CsTl3Sn4S6 (P21) was studied in DD-r²SCANH with spin-orbit coupling, where its theoretical band gap equals 1.71 eV.
Within HSE06 hybrid DFT, Cs3LiHfO4 (P21/m) is found to have a theoretical band gap of 3.29 eV.
Within DD-r²SCANH with spin-orbit coupling, TiO(SeO3) (Pc) is found to have a theoretical band gap of 4.48 eV.
Within r2SCAN meta-GGA, NaSrMg (Imma) is found to have a theoretical band gap of 0.00 eV.
Ga4Al2P4S3 (Cmc21) was studied in r²SCANh, where its theoretical band gap equals 3.06 eV.
Within HSE06 hybrid DFT, V2CO (R-3m) is found to have a theoretical band gap of 0.07 eV.
K2Ag2US4 (C2/m) was studied in r2SCAN meta-GGA, where its theoretical band gap equals 0.59 eV.
Na2GeS3 (Cmc21) was studied in r2SCAN meta-GGA, where its theoretical band gap equals 2.90 eV.